SnO2 (P42/mnm): theory against experiment

Lattice thermal conductivity at 300 K
- calculated, Boltzmann equation in PET-MAD, on a structure that the potential relaxed and DFT didn't, by the Boltzmann equation in a learned potential: 44.96 W/(m K)
- measured: 30.3 W/(m K) (thermal conductivity, ceramic, 311 K, 98% SnO2, bulk density 6.62 g/cm3)
- measured: 30.4 W/(m K) (thermal conductivity, 328 K)